Computed values

hydroxylated α-Al2O3(0001), with 15.3 bridging OH per nm², Al atom (bonded to 3 I, and to 3 O of the surface) of intact adsorbed AlI3, coverage 0.73 per nm² / PBEsol ΔSCF on r²SCAN+rVV10 geometries (remark: its lab check passed, but had no case like this) / Al 2p3/2 binding energy shift relative to the substrate peak: 1.30 eV
F/AlN(0001) at θ = 0.75 F per surface Al, surface Al atom (bonded to 3 N; 2.0 Å below the adsorbate-free surface's top heavy atom) beside reacted ZnEt2 (split into C2H5Zn (on F) and C2H5 (on Al)), adsorbed at an areal density of 1.00/nm² / r²SCAN ΔSCF on r²SCAN+rVV10 geometries (remark: its lab check passed, but had no case like this; the slab has an unscreened polarization field; the slab's own field lowers the top's lines by roughly 0.55 eV against the substrate's; other products may be lower; less sure, as electrons probably drifted into a level that the hole pulls down) / Al 2p3/2 binding energy shift relative to the substrate peak: 0.69 eV